Au8Cu2Pd5Zr5 [P2/c, monoclinic] / r2SCAN / crystal density: 13.14 g cm⁻³ / decomposition energy ΔEd (compound minus competing phases): 25 meV/atom / E_coh per atom: 4.82 eV per atom / N(EF): 0.43 per eV per atom